DFT results

[SevenNet-0+D3(BJ) (machine-learned potential)] gallium tin iodide Ga₂SnI₆ (R3): formation energy = -0.8 eV per atom